[r²SCAN] Hf3MoN6 in Ia-3, cubic: volume = 12 Å³/atom